DFT results

tetragonal Rb2SrU2S7 (I4/mmm, tetragonal)
functional: r2SCAN+rVV10 shifted to the HSE06 gap
computed absorption onset relative to the band gap: 0.20 eV
absorption threshold for vertical transitions at α = 10 μm⁻¹: 2.37 eV
coefficient of direct absorption for 589 nm light: 0.81 per μm
ideal solar conversion efficiency of a 0.5 micron thick PV cell without phonon-assisted absorption: 19.4 %